First-principles data

A (100) slab of In2NbTi3 [#65] was studied in r2SCAN (remark: on (100), N next to Nb and Ti, H to Ti), where its kinetic barrier to dissociation of surface-bound NH3 with the r2SCAN meta-GGA equals 0.59 eV, its transition-state energy ETS for dissociative adsorption of NH3 (r²SCAN) equals -0.57 eV and its adsorption energy ΔE_ads of NH3 dissociated into neighboring fragments, calculated with r2SCAN equals -1.90 eV. A (100) slab of Tl6Te3S [#12] was studied in r2SCAN, where its surface energy per unit area equals 0.15 J m-2. Within r2SCAN, In3Rb2 [#139] is found to have a density of 4.49 g/cm3, a ΔE vs. competing phases of -11 meV per atom and a cohesive energy of 2.01 eV atom⁻¹. Sc2MgO4 [#227] was studied in r2SCAN, where its formation energy equals -3.57 eV atom⁻¹. A (100) slab of double perovskite MoNiSr2O6 [#87] was studied in band alignment (HSE06, as a correction to r2SCAN+U+rVV10) (remark: about 0.7 eV more on a face of like energy), where its HSE06 conduction band offset relative to GaAs for the most stable surface equals 0.33 eV. In2Fe2S5 [#13] was studied in r2SCAN+rVV10 (remark: the magnetic order is undecided), where its net magnetization equals 0.00 μ_B/atom. Within r2SCAN, a neutral Zn vacancy (V_Zn) in ZnPdSr2 [#38] is found to have a total magnetic moment difference (cell with one vacancy minus perfect cell) of 0.00 μ_B. Within r2SCAN, SnCuFe [#129] is found to have a bulk modulus of 111 GPa.